First-principles data

HSE predicts that Cd replacing Al in GaAlSb2 (space group No. 115) (ordered alloy) has a Cd–Sb nearest-neighbour bond length for charge 0 of 2.74 Å, a Cd displacement from the ideal lattice site, charge state 0 of 0.01 Å, a Cd–Sb nearest-neighbour bond length for charge -1 of 2.76 Å and a Cd displacement from the ideal lattice site, charge state -1 of 0.01 Å.